MoN in P63/mmc, Au substituting for Mo (site 2 of 2), 1 in 16
functional: HSE06
DOS near EF (about ±0.4 eV): 0.308 states/eV per atom

Co3AlSi5 in C2/c
functional: HSE06
DOS near EF (about ±0.4 eV): 0.339 states/eV per atom

NbRhTaTi in P4mm, Au-for-Rh substitution (Au(Rh)), with 12.5% gold
functional: PBEsol
DOS near EF (about ±0.4 eV): 0.816 states/eV per atom

Cu2AgIn2Sn in P-4m2
functional: r2SCAN+SOC
DOS near EF (about ±0.4 eV): 0.332 states/eV per atom

GeHf2 in I4/mcm, As-for-Ge substitution (As(Ge)), 1 out of 8
functional: HSE06
DOS near EF (about ±0.4 eV): 0.287 states/eV per atom

AuCaPd in C2/m, neutral Au-on-Ca antisite defect (Au(Ca)), calculated in a cell of 36 atoms
functional: HISS
DOS near EF (about ±0.4 eV): 0.267 states/eV per atom

V5S8 in C2/m, P substituting for V (site 1 of 3), 20% P
functional: OFR2
DOS near EF (about ±0.4 eV): 0.422 states/eV per atom
spin polarisation in the vicinity of the Fermi level: 62.29 %
total spin magnetic moment of the cell: 6.969 μ_B
largest local spin magnetic moment μ_spin: 1.684 μ_B

MgYIr4 in F-43m
functional: r2SCAN+SOC
DOS near EF (about ±0.4 eV): 0.788 states/eV per atom

Zr6CuBi2 in P31m, Sb substituting for Bi, 1 in 6
functional: BEEF-vdW
DOS near EF (about ±0.4 eV): 0.873 states/eV per atom

H-phase AlCTi2
functional: mBEEF
DOS near EF (about ±0.4 eV): 0.371 states/eV per atom

AsGe3LaRh6 in P-6m2
functional: SCAN+rVV10
DOS near EF (about ±0.4 eV): 0.377 states/eV per atom

BCaPdPt3 in P6/mmm
functional: HSE06
DOS near EF (about ±0.4 eV): 0.345 states/eV per atom
Hill-averaged shear modulus GH: 60.36 GPa
E_VRH: 160.7 GPa
C11: 251.5 GPa
C12: 114.5 GPa
C13: 103.6 GPa